{"compound": "conversion of surface-bound cyclo[C(CH)CCCCHCH] to cyclo[C(C)CCCCHCH] by O adatoms, with OH* as co-product, on Ru(10-15)", "method": "rev-vdW-DF2", "remark": "not checked against measurements", "reaction energy (each species adsorbed separately) [eV]": 0.40}
{"compound": "IrAl (CsCl prototype), Σ3 (112)[1-10] symmetric tilt grain boundary, S on Al site", "system": "one solute atom per 0.88 nm²", "method": "RPBE", "remark": "not checked against measurements", "Rice-Wang change in the work of separation per solute atom (negative if embrittling) (solute at its most stable site on either fracture surface) [eV]": -2.23}
{"compound": "bare RuAl (110) substrate", "system": "F atom (bonded to Al of the surface) of reacted CF2 (split into CF (on Ru) and F (on Al)), coverage 1.00 per nm²", "method": "PBEsol ΔSCF on r²SCAN+rVV10 geometries", "remark": "not checked against measurements; other products may be lower", "core-level F 1s binding-energy shift (relative to F bonded to C in gaseous CF2, after adding the adsorbate-free surface's work function) [eV]": -6.49}
{"compound": "3C-SiC", "space_group": "F-43m", "system": "P on Si's site next to interstitial H, in its lowest form at each charge", "method": "r²SCAN", "remark": "not checked against measurements", "isotropic principal value of the elastic dipole (positive if it expands the crystal) (charge 0) [eV]": -0.3}
{"compound": "aqueous half-reaction [MnO4]⁻ + e⁻ ⇌ [MnO4]²⁻", "method": "LC-ωPBE-D3(BJ)/SMD//B3LYP-D4 with no outer waters and a literature proton hydration energy", "remark": "the same calculation in ωB97M-V/SMD missed its lab check; the method's mean absolute error on like measurements is 0.44 V", "standard reduction potential vs SHE [V]": 0.79}
{"compound": "α-cristobalite SiO2(101) with 4.9 single silanols per nm²", "system": "surface O atom (bonded to H and Si, and to Hf of the adsorbate; donating an H bond to O; level with the adsorbate-free surface's top heavy atom) beside the adsorbed product of the step O-HfBr3* + H2S → O-HfBr2(SH)* + HBr (earlier: HfBr4 binds at O-H and loses Br as HBr), coverage 0.61 per nm²", "method": "HSE06 ΔSCF on r²SCAN+rVV10 geometries", "remark": "its lab check passed, but had no case like this; the product may have lower forms", "core-level O 1s binding energy (from the vacuum level of the adsorbate-free surface, calibrated to one measured line) [eV]": 539.44, "core-level O 1s binding-energy shift (relative to the substrate's own line) [eV]": 1.49}
{"compound": "InP(110) surface without adsorbates", "system": "reaction Zn (adatom) + In (top layer) → Zn (top layer) + In (adatom) (an adatom's exchange into the top layer), 1.47 nm² cell", "method": "transition-state theory on HSE06-D3(BJ)//r²SCAN+rVV10", "remark": "not checked against measurements", "log10 of the rate constant of crossing the barrier in s⁻¹ (400 °C)": 4.0, "log10 of the rate constant of crossing the barrier in s⁻¹ (550 °C)": 5.6, "log10 of the rate constant of crossing the barrier in s⁻¹ (700 °C)": 6.7}
{"compound": "gaseous WCl5(NH2)", "system": "name: amidopentachlorotungsten", "method": "ωB97M-V//ωB97X-D3(BJ)", "W 5d share of the extra electron's orbital in the relaxed anion [%]": 65, "Cl 3p share of the extra electron's orbital in the relaxed anion [%]": 28, "root-mean-square radius of the extra electron's orbital in the relaxed anion [Å]": 1.7}
{"compound": "bare amorphous InGaZnO4", "system": "surface Zn atom (bonded to 3 O, and to N of the adsorbate; 1.6 Å below the adsorbate-free surface's top heavy atom) beside reacted SiH(NMe2)3 (split into C6H18N3Si (on O and Zn) and H (on Ga)), coverage 0.86 per nm²", "method": "r²SCAN+rVV10", "remark": "one small patch, and a learned potential made the glass; other products may be lower", "shortest bond length Zn-O [Å]": 1.92, "longest bond length Zn-O [Å]": 2.06, "bond length Zn-N (to the adsorbate) [Å]": 2.10}
{"compound": "wurtzite AlN with Ga on 33.3% of the cation sites", "system": "stress-free, one quasi-random Al32Ga16N48 cell", "method": "r²SCAN+rVV10", "remark": "this method missed its lab check", "electromechanical coupling kt² [%]": 4.1}
{"compound": "the gas-phase reaction Cu(nacnac)(PH3) → Cu(nacnac) + PH3", "system": "nacnac: N,N'-dimethyl-2,4-pentanediiminato", "method": "a collision-limit estimate on CCSD(T)//PBE0-D3(BJ)", "remark": "not checked against measurements", "log10 of an upper bound on the high-pressure rate constant in s⁻¹ (200 °C)": 5.7, "log10 of an upper bound on the high-pressure rate constant in s⁻¹ (300 °C)": 7.7, "log10 of an upper bound on the high-pressure rate constant in s⁻¹ (400 °C)": 9.0}
{"compound": "amorphous In-Ga-Zn oxide (In:Ga:Zn = 5:1:3)", "system": "O atom (bonded to 3 In and 1 Zn at 2.08 to 2.15 Å), defect-free, quenched sample 4", "method": "LAK on r²SCAN geometries", "remark": "such values missed their lab check; a learned potential made the glass", "quadrupole coupling C_Q of ¹⁷O [MHz]": 1.54}